Calculated properties

zinc-blende boron nitride, $\mathrm{Co_{B}}$, charge state 0, S = 1, approximately Cs symmetry by DFT-HSE06 -> combined contribution of all boron atoms to the net spin magnetisation 0.07 electrons, combined contribution of all cobalt atoms to the net spin magnetisation 1.64 electrons, combined contribution of all nitrogen atoms to the net spin magnetisation 0.30 electrons
Si2N2O (space group Cmc21), B on Si's site next to C on N's site, charge -1, spin 1/2, about C1 symmetry by DFT-HSE06 -> combined contribution of all boron atoms to the net spin magnetisation 0.00 electrons, combined contribution of all carbon atoms to the net spin magnetisation 0.79 electrons, combined contribution of all nitrogen atoms to the net spin magnetisation 0.08 electrons, combined contribution of all oxygen atoms to the net spin magnetisation 0.07 electrons, combined contribution of all silicon atoms to the net spin magnetisation 0.06 electrons